Simulation summary

Within GGA-PBEsol, the (110) surface of V3Cr2Ru in P4/mmm (4.1 Å film) is found to have a surface energy of 3.22 J/m².
A (112̄0) slab of rhombohedral LuSF in No. 166 (7.8 Å film) was studied in HSE, where its computed band gap equals 3.72 eV.
The point defect Y_Sr in orthorhombic SrSc₂TiO₆ in No. 31 (1 in 4) was studied in HSE, where its substitution energy equals -1.11 eV.
Eu3GaO6 in Cmc21 was studied in GGA-PBEsol, where its largest spin moment on one atom equals 6.045 μB.